- Ni₂Mn in Cmmm, #65: DFT (r2SCAN) magnetic anisotropy field μ₀H_K calculated self-consistently with r²SCAN 0.4 T, dimensionless magnetic hardness calculated self-consistently with r²SCAN 0.33, theoretical limit of the maximum energy product (self-consistent r2SCAN) 365 kJ/m³, r2SCAN saturation magnetization μ_0M_s 1.65 T